Simulation summary

compound  space group  case  functional  remark  result
Al$_2$Sc intermetallic  Fd$\bar{3}$m, no. 227  interstitial Cl atom  RPBE + defect scattering theory  not checked against measurements  residual resistivity increase per at.% of defects, dilute limit 32.4 μΩ cm per at.%
platinum silicide (PtSi)  Pnma, no. 62  W-for-Pt substitution  RPBE + defect scattering theory  not checked against measurements; the crystal distorts easily, so it may depend on the cell  average residual resistivity per at.% over crystal directions, dilute limit 38.1 μΩ cm per at.%
pentatungsten trisilicide (W$_5$Si$_3$)  I4/mcm, no. 140  native Si interstitial  LAK + defect scattering theory  not checked against measurements; spin-orbit coupling would change it; another form has nearly the same energy  average residual resistivity per at.% over crystal directions, dilute limit 93.4 μΩ cm per at.%
MoSi2  I4/mmm  Zn on Mo's site  PBEsol + defect scattering theory  not checked against measurements; only the initial slope, as a whole at.% may add far less; may not be converged with the cell's size  average residual resistivity per at.% over crystal directions, dilute limit 140 μΩ cm per at.%